Task: estimate the r²SCAN result for a neutral Bi antisite on the Sb site in rhombohedral Li6SbBi [#166] (biaxial ε∥ = -0.5% in (0001) ({111} in cubic indices), 32 atoms/cell).
Answer: theoretical widest gap near the Fermi level 0.787 eV and theoretical gap between filled and empty levels 0.787 eV

Task: estimate the PBE0@PBE result for a neutral missing O atom (site 4 of 5) in monoclinic CdZn4O5 [#8] (supercell of 30 atoms).
Answer: theoretical widest gap near the Fermi level 2.700 eV and theoretical gap between filled and empty levels 2.700 eV

Q: What does HSE06 give for trigonal Mg2ZnS3 [#164]?
A: The theoretical widest gap near the Fermi level is 2.705 eV and the theoretical gap between filled and empty levels is 2.705 eV.

Q: What does rSCAN give for an ultrathin sheet of Sb2S3 (at an in-plane biaxial strain of -0.5%)?
A: The theoretical widest gap near the Fermi level is 0.982 eV and the theoretical gap between filled and empty levels is 0.982 eV.

Q: What does HSE06+D3(BJ)-ATM give for a neutral F interstitial in LiBaF3 [Pm-3m] (40-atom cell)?
A: The theoretical widest gap near the Fermi level is 5.170 eV, the theoretical gap between filled and empty levels is 2.648 eV, the net spin moment of the cell is 1 μB and the largest spin moment on one atom is 0.496 μB.
In the lab, undoped LiBaF3 (Pm-3m) shows a band gap of 9.8 eV.

Task: estimate the WC result for a neutral missing Y atom in rhombohedral YInN2 [#166] (supercell of 28 atoms).
Answer: theoretical widest gap near the Fermi level 1.545 eV and theoretical gap between filled and empty levels 0.000 eV

Q: What does HSE06 give for tetragonal HfZrO4 [#115]?
A: The theoretical widest gap near the Fermi level is 5.936 eV and the theoretical gap between filled and empty levels is 5.936 eV.

Task: estimate the LDA result for Ge7Si3 [Cm].
Answer: theoretical widest gap near the Fermi level 0.237 eV and theoretical gap between filled and empty levels 0.237 eV